DFT results

[PBE] Ta₂HfO₆ (space group P3̄m1): formation energy = -2.65 eV/atom
[PBE] ZrPtSb2Cl2 (space group P2/m), on the lattice of ZrPtAs2Cl2: computed band gap = 0.00 eV
[PBE] TaMoC2 (space group P4/mmm) (remark: without LO-TO splitting): highest zone-center phonon = 588 cm-1
[GFN1-xTB (tight binding)] SnGeC₁₄ (space group Imm2): computed smallest direct gap = 1.225 eV